DFT results

V2Ni9Ge [P4/mmm] by r²SCAN + spin-orbit coupling -> magnetocrystalline anisotropy energy per unit volume 0.23 MJ/m³, magnetic anisotropy ΔE 0.096 meV per magnetic atom
BGGSe (BaGa₂GeSe₆) [No. 1] by r²SCAN+rVV10 -> root-mean-square displacement of germanium atoms along a at 298 K 0.099 Å, b-axis RMS displacement of Ge at 298 K 0.104 Å, square root of the c-axis mean-square displacement (MSD) of Ge at 298 K 0.109 Å, root-mean-square displacement of selenium atoms along a at 298 K 0.117 Å, b-axis RMS displacement of Se at 298 K 0.114 Å, square root of the c-axis mean-square displacement (MSD) of Se at 298 K 0.115 Å
CoP3 [Im-3], interstitial H by DFT-HSE06 -> (0/-1) acceptor level above the valence band 0.00 eV, (0/-1) acceptor level below the conduction band 0.19 eV
Sm2Co7B3 [P6/mmm] by DFT-r2SCAN -> Drude plasma energy ħΩ_p 2.10 eV, root mean square (RMS) electron velocity on the Fermi surface 2.22 ×10⁵ m/s, ρλ 27.9 ×10⁻¹⁶ Ω m², min. plasma freq. 1.96 eV, ωp,max 2.36 eV, electrical resistivity times electron mean free path (ρ·λ) for transport along the best axis 26.8 ×10⁻¹⁶ Ω m²
BaGa₂Si₂O₈ [No. 15], H at an interstitial site by r²SCAN with HSE06 band edges -> unpaired-electron count n_unp at a net charge of +1 0.00, unpaired-electron count n_unp at a net charge of 0 1, unpaired-electron count n_unp at a net charge of -1 0.00
Rb₃Na₂GaF₉ [No. 164] by DFT-HSE06 -> calculated Eg 0.26 eV
Fe₂Pt₉In [No. 123] by r²SCAN + spin-orbit coupling -> orbital magnetic moment of iron with spins along c 0.061 μB, orbital contribution to the Fe magnetic moment with spins oriented along the a axis 0.056 μB
YAlTeO₆ [No. 163], p-type transport by HSE06 + spin-orbit coupling -> thermopower S with 1e+18 carriers/cm³ at 300 K 764 μV K⁻¹, thermopower S with 1e+19 carriers/cm³ at 300 K 566 μV K⁻¹, thermopower S with 1e+20 carriers/cm³ at 300 K 367 μV K⁻¹, thermopower S with 1e+21 carriers/cm³ at 300 K 171 μV K⁻¹